DFT results

DFT-r2SCAN gives a Si dangling bond (backed by three N) with P in place of the Si near the interface of SiO2 on Si3N4 (model 2) (2.3 Å into the amorphous Si3N4 from interface 1) (remark: one site in one model; shallow levels aren't counted; the defect moves or rebonds away from this site; its depth differs with its charge) an energetically favored charge state with the Fermi level at the top of the valence band of amorphous Si3N4 of 0.00 e and a stable charge state with the Fermi level at the conduction band minimum of a-Si3N4 of -2 e.